Simulation summary

At the ωB97M-V//ωB97X-D3(BJ) level, the gas-phase DI channel e⁻ + SiF2(OH)2 → 2e⁻ + SiF(OH)2⁺ + F (remark: not checked against measurements) shows a thermochemical threshold E_th(0 K) of 14.38 eV.
At the DFT-r2SCAN level, an interstitial O2 molecule in amorphous In-Ga-Zn oxide (In:Ga:Zn = 2:3:1) (at a site beside a void where it rests at charge 0 as a triplet O2 molecule, with O bonded to no metal, and O bonded to no metal) (remark: a learned potential made the glass; not checked against measurements, and a related check on crystals missed; one site in one model) shows an effective electron correlation energy (U) of -0.89 eV.